{"compound": "Li3ScTa2Ir3Ga2As", "space_group": "No. 44", "method": "HSE06", "heat of formation [eV/atom]": -0.8}